| Crystal | Space group | Theory | Spectral reflectance R(λ) at 450 nm [%] | Spectral reflectance R(λ) at 550 nm [%] | Spectral reflectance R(λ) at 633 nm [%] | Spectral reflectance R(λ) at 650 nm [%] |
|---|---|---|---|---|---|---|
| Pd₅Ba₂As₄ | Fmmm, orthorhombic | r2SCAN meta-GGA | 39 | 40 | 45 | 45 |